Computed values

When gaseous Lu(OH)3 (name: trihydroxolutetium) is calculated with ωB97M-V//ωB97X-D3(BJ) (remark: not checked against measurements), the vertical ionization energy is 10.45 eV, the adiabatic IP is 9.82 eV, the vertical EA is 0.06 eV, the AEA is 0.36 eV and the anion VDE is 0.56 eV.
We ran DFT-r2SCAN on a Zn atom (bonded to 4 O; 2.60 Å from the defect) at interstitial H (charge -1; as a hydroxyl; nearest metals In at 2.5 Å, Zn at 2.6 Å, In at 2.7 Å, In at 2.9 Å and In at 2.9 Å) in a-InZnO (In:Zn = 2:1) (remark: such values missed their lab check; a learned potential made the glass; it may ionize in a larger cell; metals trap two of the electrons, and in HSE06 such forms are almost never as stable as charge +1; includes a lasting rearrangement of the glass) and found that its C_Q(⁶⁷Zn) is 24.2 MHz and its η_Q is 0.71.
When an H atom (of a hydroxyl; nearest O at 0.977 and 2.00 Å; its O has In at 2.14 Å (which has 5 O), In at 2.31 Å (6 O), In at 2.38 Å (6 O)) at an O vacancy holding two H (charge +2; as one H on metal and a hydroxyl; the missing O was bonded to 2 In, 1 Ga and 1 Zn; nearest metals Ga at 1.8 Å, In at 2.2 Å, Zn at 2.5 Å, In at 2.5 Å and In at 3.6 Å) in a-InGaZnO (In:Ga:Zn = 2:3:1) is calculated with HSE06 on r2SCAN geometries (remark: such values missed their lab check, which had only other elements; a learned potential made the glass), the ²H quadrupolar coupling constant (C_Q) is 0.260 MHz and the η_Q is 0.07.
When a 6-layer stack of MoS2 in AbA BcB CaC AbA BcB CaC stacking (sites lettered from the bottom, anions in capitals) is calculated with DFT (LDA) (remark: not checked against measurements), the unit-cell parameter frozen at the single-layer value is 3.120 Å, the change in electrostatic potential from the bottom vacuum to the top vacuum is -418.4 mV and the 2D electric polarization along the upward surface normal is -3.705 pC/m.
We ran CCSD(T)//ωB97X-D3(BJ) on the gas-phase dissociative electron attachment e⁻ + InMe2(AsH3) → InMe(AsH3)⁻ + CH3 (remark: not checked against measurements) and found that its 0 K thermochemical limit for the reaction is 0.97 eV.
We ran harmonic transition-state theory on optB88-vdW//rev-vdW-DF2 on CH2C_ad → CHC_ad + H_ad on δ-Ni2Si (100) (Ni-terminated, axes b < a < c) (remark: the same calculation in rev-vdW-DF2 missed its lab check on barriers) and found that its log10 k_fwd (s⁻¹) at 200 °C is 2.6, its log10 k_fwd (s⁻¹) at 300 °C is 4.6, its log10 k_fwd (s⁻¹) at 400 °C is 6.0 and its log10 k_b (s⁻¹ per site, unit coverages) at 300 °C is 8.0.
We ran r2SCAN on r2SCAN+rVV10 geometries on 2H-MoS2 (P63/mmc) with a substitutional As_S density of 3.7×10²⁰ cm⁻³ (1% of the S sublattice) (layered bulk, neutral dopants in a periodic supercell, undoped r2SCAN+rVV10 lattice parameters, without SOC) (remark: not checked against measurements) and found that its energy of the conduction valley at K relative to the band edge (undoped host) is 0.064 eV and its change on doping in the energy of the conduction valley at K relative to the band edge is 0.004 eV.
We ran transition-state theory on r2SCAN+rVV10 on the reaction [C5H7O2]* + Mo(NMe2)4 → NMe2* + [C5H7O2]Mo(NMe2)3 (Mo(NMe2)4 = tetrakis(dimethylamido)molybdenum) at a full inhibitor layer of acetylacetone (enol) (bound by Hacac + NH2* → C5H7O2* + NH3; 3.4 per nm²), less one molecule per cell, on amorphous Si3N4 with 4.3 NH2 and 4.3 NH per nm² (1.16 nm² cell, gas at 10 Pa) (remark: not checked against measurements; from a constrained structure, not a true saddle; its edge-sharing tetrahedra may be unusually reactive; one patch of a glass that a learned potential made; the final products' energy is unknown; the slab has a lower form; with estimated vibrations) and found that its log10 of the net rate per site in s⁻¹ at 150 °C, ignoring competing reactions is -39.9, its log10 of the net rate per site in s⁻¹ at 250 °C, ignoring competing reactions is -32.8 and its log10 of the net rate per site in s⁻¹ at 350 °C, ignoring competing reactions is -28.0.
When TiO2 in the rutile structure with Al on 1 of the Ti sites and F on 1 of the O sites in 8 formula units ((110) film, biaxial strain ε = -2%, minimum-energy configuration among those sampled, Cm space group) is calculated with DFT-PBEsol (remark: not checked against measurements), the lowest Γ-point optical phonon frequency (24-atom cell, no LO-TO splitting) is 69 cm-1 and the highest long-wavelength optical phonon frequency (24-atom cell, no longitudinal-transverse splitting) is 847 cm-1.
When the reaction Si3H8(g) → Si3H7* + H* (dissociative adsorption) at the two atoms of one dimer (bare Si and bare Si) on otherwise H-passivated Si(001)-(2 × 1) surface (cell area 2.36 nm²) is calculated with transition-state theory on r2SCAN+rVV10 (remark: this method missed its lab check on barriers), the log10 of the gas-surface reaction rate per available site (s⁻¹) at a reactant partial pressure of 1 Torr and 400 °C is 3.4, the log10 of the gas-surface reaction rate per available site (s⁻¹) at a reactant partial pressure of 1 Torr and 600 °C is 2.6, the log10 of the gas-surface reaction rate per available site (s⁻¹) at a reactant partial pressure of 1 Torr and 800 °C is 2.2, the log10 of the gas-surface reaction rate per available site (s⁻¹) at a reactant partial pressure of 1 Torr and 1000 °C is 1.9, the base-10 log of the elementary-step rate constant, in s⁻¹, from the adsorbed initial state at 400 °C is 11.6 and the base-10 log of the elementary-step rate constant, in s⁻¹, from the adsorbed initial state at 600 °C is 11.7.
When the (32-54)-twin boundary in A3-structured Ru is calculated with RPBE (remark: the same calculation in r2SCAN missed its lab check), the γ_GB is 1.985 J m⁻².
We ran DFT-HSE06 on lanthanum-doped wurtzite Al0.75Sc0.25N (12.5% of cation sites) (fully relaxed Al30Sc12La6N48 supercell, one special quasi-random structure) (remark: the same calculation in r2SCAN+rVV10 missed its lab check) and found that its electromechanical coupling factor kt² is 14.2 %.
We ran DFT-r2SCAN on gadolinium-doped wurtzite GaN (33.3% of cation sites) (single-domain (0001) epitaxial film, -2% biaxial strain, alloy modeled by one Ga32Gd16N48 SQS) (remark: the same calculation in r2SCAN+rVV10 missed its lab check) and found that its d33,f along the film normal is 3.78 pm/V.
We ran ωB97X-D3(BJ) on gaseous GeH2(OH)2 (name: dihydroxygermane) and found that its Hirshfeld partial charge on germanium is 0.47 e, its Hirshfeld charge on each terminal H atom bonded to the central Ge is -0.05 e and its Hirshfeld (stockholder) charge on each hydroxo group is -0.19 e.
We ran ωB97M-V//r2SCAN+rVV10 on the GeCl4/anatase TiO2(101) adsorption system with a bare substrate (coverage 0.86 per nm², reacted: split into GeCl3 (on O and Ti) and Cl (on Ti), 1 Ge-Cl bond opened) (remark: not checked against measurements; other products may be lower) and found that its adsorption energy of the reacted state relative to the gas-phase molecule (negative if exothermic) is -1.27 eV.
We ran PBE0-D3(BJ)/SMD//B3LYP-D4 on the aqueous cleavage of the Si-O bond of SiH2(SiH3)-OH (a cluster model of silicon) by F⁻ (3 further explicit waters, etchant at 1 mol/L, associative path) (remark: this method missed its lab check) and found that its Gibbs free energy of the reactant complex relative to the separated reactants at 25 °C is 16.3 kJ/mol, its free energy ΔG of the reaction intermediate referenced to infinitely separated reactants (adduct, 25 °C) is 35.4 kJ/mol and its Gibbs free energy change from the separated reactants to the product complex at 25 °C is 36.6 kJ/mol.